Calculated properties

tetragonal Sc2Rh4Cu2B [I4/mmm, #139], Ga_{B}, 1 in 4
functional: BEEF-vdW
remark: doubtful: it includes the strain energy of another functional's geometry
energy of substitution: 1.95 eV

monoclinic digallium pentatelluride [C2/m, #12], 2D form, 1 layer
functional: PET-OMAD-S+D3(BJ) (machine-learned potential)
enthalpy of formation: -0.01 eV atom⁻¹

monoclinic HfTiSe3Te [P21/m, #11], In_{Ti}, 1 in 4
functional: r²SCAN
remark: doubtful: it includes the strain energy of another functional's geometry
energy of substitution: 2.63 eV

tetragonal YPd5Sn [P4/mmm, #123], Pd_{Sn}^{×}, 28-atom cell, from the pure elements
functional: r2SCAN+SOC
defect formation enthalpy ΔHf: 2.82 eV